Calculated properties

formula  space group  system  measured  method  remark  result
Pb3Sn3S2Se4  P-3m1  +2.25% uniaxial strain along [1-100]  -  PET-OMAD-S (machine-learned potential)  without LO-TO splitting  highest zone-center phonon 208 cm⁻¹
Ge2TiF8  C2/m  -  -  vdW-DF-cx  doubtful  electron effective mass 6.99 electron masses
Na2HfF6  P-62m  -  -  HSE03  -  computed band gap 9.49 eV
Mg<sub>4</sub>BiAsN<sub>6</sub>  Cm  constrained to the Mg<sub>4</sub>BiSbN<sub>6</sub> lattice  -  GGA-PBEsol  -  computed band gap 1.01 eV
YAuOSe  P4/nmm  -  -  HSE06  -  computed smallest direct gap 1.298 eV
Sr<sub>2</sub>CrNbO<sub>6</sub>  C2/m  +1% [010] uniaxial strain  -  PET-OMat-S+D3(BJ) (machine-learned potential)  not the ground state; without LO-TO splitting  highest zone-center phonon 809 cm⁻¹
BaAlAuGa2  Imm2  -  -  r²SCAN  -  density of states within about 0.2 eV of the Fermi level 0.381 states/eV per atom; Drude plasma energy (mean over directions) 5.180 eV; resistivity times mean free path, ρλ (mean over directions) 14.48 10⁻¹⁶ Ω m²
NiAu<sub>2</sub>Zn  Fm-3m  -  -  WC  -  computed band gap 0.00 eV
BaClBr  P4/nmm  -  BaClBr (Pnma): density 4.5 g/cm³ (Eu-doped)  r²SCAN  -  lattice constant a 5.331 Å; lattice constant c 7.525 Å; density 3.924 g/cm³; mean distance to the nearest neighbour 3.244 Å; mean distance from Ba to its 8 nearest neighbours 3.264 Å
ZrMoN<sub>2</sub>  Amm2  -  -  mTASK  -  density of states within about 0.2 eV of the Fermi level 0.223 states/eV per atom
BaCuZnGa2  I-4m2  on the lattice of BaAuZnGa2  -  rMS-RPBEl  -  density of states within about 0.2 eV of the Fermi level 0.623 states/eV per atom
CaPt<sub>3</sub>Ga<sub>4</sub>  P4/mmm  -  -  GGA-PBEsol  -  elastic constant C33 164.9 GPa; elastic constant C44 27.39 GPa; Poisson's ratio (Hill average) 0.419; longitudinal speed of sound in a polycrystal 3.751 km/s; transverse speed of sound in a polycrystal 1.401 km/s; elastic Debye temperature 179.9 K